Computed values

a near-interface V_O–N complex for a-Al2O3 on ZnO(11-20) (0.5 Å into the ZnO from interface 1) was studied in r²SCAN (remark: one site in one model; shallow levels aren't counted; a charge that is stable in HSE06 wasn't tried in r2SCAN), where its stable charge state q at E_F = E_V (ZnO) equals 0.00 e and its q(E_F = E_CBM), ZnO equals -1 e.